Simulation summary

* a Ga vacancy with added 3 H near the interface of amorphous SiO2 on amorphous InGaZnO4 (model 2), 2.4 Å into the amorphous InGaZnO4 from interface 1: TASK (remark: one site in one model; a metastable level in HSE06; the glass itself may hold the carrier; includes a wider rearrangement of the stack; the same calculation in HSE06 missed its lab check) +2/+1 CTL referenced to the VBM of amorphous InGaZnO₄ 0.62 eV
* vacant Ga site with added H near the interface between amorphous Al₂O₃ and the amorphous InGaZnO₄ beneath it, 2.2 Å into the amorphous InGaZnO4 from interface 1: HSE06 hybrid DFT (remark: one site in one model; a metastable level; the glass itself may hold the carrier; the passivant doesn't stay bonded at the defect; includes a wider rearrangement of the stack; an unsure charge correction; its depth differs with its charge; this method missed its lab check) +4/+3 CTL referenced to the VBM of amorphous InGaZnO₄ 1.97 eV, 0/-1 CTL referenced to the VBM of amorphous InGaZnO₄ 2.28 eV
* Sn_Ga with added H near the a-HfO₂/a-InGaZnO₄ interface, 6.2 Å into the amorphous InGaZnO4 from interface 1: r2SCAN meta-GGA (remark: one site in one model; one charge is only metastable; the glass itself may hold the carrier; the same calculation in HSE06 missed its lab check) +2/0 CTL referenced to the VBM of amorphous InGaZnO₄ 2.06 eV, +1/0 CTL referenced to the VBM of amorphous InGaZnO₄ 1.58 eV